Within r2SCAN + T-matrix and Boltzmann transport, Ag incorporated on the Si sublattice in 3C-SiC (neutral, 3 unpaired electrons, 1e20 defects/cm³) (remark: this method missed its lab check; leaves out scattering by the defect's spin or reorientation; may not be converged in the phonon mesh) is found to have a κ_lat at room temperature with the defects modeled as pure mass disorder of 219 W/(m·K) and a lattice thermal conductivity at room temperature with defect scattering from force-constant changes only of 287 W/(m·K).